DFT results

GFN1-xTB (tight binding) gives B3 silver bromide a Debye temperature Θ_D from the average sound velocity of 114.0 K. In experiments on AgBr (Fm-3m), the Debye temperature is 145 K (single crystal).